Computed values

Crystal & Space group & Functional & ε″ (interband, 3 eV) & ε″ (interband, 5 eV) \\
\hline
strontium gold silicide Sr3Au4Si2 & C2/m & r2SCAN meta-GGA & 4.0 & 5.8 \\